Formula & System & Method & Remark & Bond dissociation energy (BDE) at 0 K [eV] \\
\hline
cleavage of the RuH$_2$–F bond in gas-phase RuH$_2$F & - & B2GP-PLYP-D3(BJ)//ωB97X-D3(BJ) & not checked against measurements; a species has a lower, rearranged form & 4.10 \\
gas-phase dissociation AsH2(OSiMe3) → AsH2 + OSiMe3 & - & B2GP-PLYP-D3(BJ)//ωB97X-D3(BJ) & not checked against measurements & 3.50 \\
the gas-phase dissociation Hf(NEtMe)4 → Hf(NEtMe)3 + NEtMe & - & ωB97M-V//ωB97X-D3(BJ) & not checked against measurements & 4.17 \\
the gas-phase dissociation CFCl2Br → CCl2Br + F & - & PBE0-D3(BJ)//ωB97X-D3(BJ) & not checked against measurements & 4.30 \\
Si(OSiH$_3$) → Si + SiH$_3$O (gas phase) & - & r²SCAN-D4//ωB97X-D3(BJ) & not checked against measurements & 5.03 \\
the gas-phase dissociation SnH2(NH2)2 → SnH(NH2)2 + H & - & ωB97M-V//ωB97X-D3(BJ) & not checked against measurements & 3.05 \\
gas-phase dissociation TiCl3(OSiMe3) → TiCl3 + OSiMe3 & - & r²SCAN-D4//ωB97X-D3(BJ) & not checked against measurements & 4.93 \\
gas-phase dissociation AlMe(NHtBu) → Al(NHtBu) + CH3 & - & PBE0-D3(BJ)//ωB97X-D3(BJ) & not checked against measurements & 1.76 \\
gas-phase dissociation SnMeI2 → SnI2 + CH3 & - & B2GP-PLYP-D3(BJ)//ωB97X-D3(BJ) & not checked against measurements & 1.00 \\
unimolecular gas-phase decomposition of CF$_3$NF$_2$ to CF$_3$ + NF$_2$ & parent molecule: pentafluoromethylamine & ωB97M-V//ωB97X-D3(BJ) & not checked against measurements & 2.74 \\
gas-phase dissociation LaCl3(NHMe2) → LaCl3 + HNMe2 & - & ωB97M-V//ωB97X-D3(BJ) & not checked against measurements & 1.43 \\
gas-phase dissociation Nb(NtBu)F2 → NbF2 + NtBu & - & B2GP-PLYP-D3(BJ)//ωB97X-D3(BJ) & not checked against measurements & 5.48 \\
the gas-phase dissociation SiCl2(CO) → SiCl2 + CO & - & CCSD(T)//ωB97X-D3(BJ) & not checked against measurements & 0.03 \\
cleavage of the CuCl–H bond in gas-phase CuHCl & - & ωB97M-V//ωB97X-D3(BJ) & not checked against measurements; the double hybrid and the other functionals disagree & 1.47 \\
gas-phase dissociation ZnH(SMe) → Zn(SMe) + H & - & B2GP-PLYP-D3(BJ)//ωB97X-D3(BJ) & not checked against measurements & 3.20 \\
gas-phase dissociation CoCp(NH3) → CoCp + NH3 & - & ωB97M-V//ωB97X-D3(BJ) & not checked against measurements & 1.29 \\
the gas-phase dissociation RuFCl3 → RuCl3 + F & - & PBE0-D3(BJ)//ωB97X-D3(BJ) & not checked against measurements; a ground state's spin is unsure & 3.12 \\
the gas-phase dissociation BO2 → BO + O & - & B2GP-PLYP-D3(BJ)//ωB97X-D3(BJ) & not checked against measurements & 5.41 \\
gas-phase dissociation GeMe2Cl → GeMeCl + CH3 & - & PBE0-D3(BJ)//ωB97X-D3(BJ) & not checked against measurements & 1.77 \\
the gas-phase dissociation Hf(EtCp)(NMe2)3 → Hf(EtCp)(NMe2)2 + NMe2 & - & r²SCAN-D4//ωB97X-D3(BJ) & not checked against measurements & 3.62 \\
gas-phase dissociation Mo(MeCp)(CO) → Mo(CO) + MeCp & - & PBE0-D3(BJ)//ωB97X-D3(BJ) & not checked against measurements; a ground state's spin is unsure & 3.93 \\
cleavage of the AuBr$_2$–Br bond in gas-phase AuBr$_3$ & - & ωB97M-V//ωB97X-D3(BJ) & not checked against measurements; includes a large, rough spin-orbit shift & 0.84 \\
cleavage of the NbO–H bond in gas-phase Nb(O)H & - & B2GP-PLYP-D3(BJ)//ωB97X-D3(BJ) & not checked against measurements & 2.66 \\
the gas-phase dissociation Hf(NMe2)3(NEtMe) → Hf(NMe2)2(NEtMe) + NMe2 & - & B2GP-PLYP-D3(BJ)//ωB97X-D3(BJ) & not checked against measurements & 4.22 \\
gas-phase dissociation Ni(CO)(PMe3) → Ni(CO) + PMe3 & - & PBE0-D3(BJ)//ωB97X-D3(BJ) & not checked against measurements & 1.97 \\
the gas-phase dissociation B(SiH3)Cl2 → B(SiH3)Cl + Cl & - & B2GP-PLYP-D3(BJ)//ωB97X-D3(BJ) & not checked against measurements & 5.00 \\
cleavage of the CH$_3$CHF–H bond in gas-phase C$_2$H$_5$F & parent molecule: fluoroethane & B2GP-PLYP-D3(BJ)//ωB97X-D3(BJ) & not checked against measurements & 4.11 \\
gas-phase dissociation Me2SO2 → CH3SO2 + CH3 & parent molecule: dimethyl sulfone & r²SCAN-D4//ωB97X-D3(BJ) & not checked against measurements & 2.68 \\
gas-phase dissociation GaMe(CF3) → Ga(CF3) + CH3 & - & PBE0-D3(BJ)//ωB97X-D3(BJ) & not checked against measurements & 1.37 \\
gas-phase dissociation CF3CF=CHF → CHF=CF + CF3 & parent molecule: (Z)-1,2,3,3,3-pentafluoropropene & PBE0-D3(BJ)//ωB97X-D3(BJ) & not checked against measurements & 4.51 \\
gas-phase reaction Zn(allyl) → Zn + allyl & - & CCSD(T)//ωB97X-D3(BJ) & not checked against measurements & 0.15 \\
cleavage of the VO–H bond in gas-phase V(O)H & - & CCSD(T)//ωB97X-D3(BJ) & not checked against measurements; some of this molecule's thresholds have a large triples correction & 2.51 \\